When InGa₅Al₂As₈ in C2, no. 5 is calculated with GLLB-SC, the average electron effective mass is 0.07 m₀.
We ran optB88-vdW on In2Al3P4Sb in Imm2 and found that its average electron effective mass is 0.12 m₀.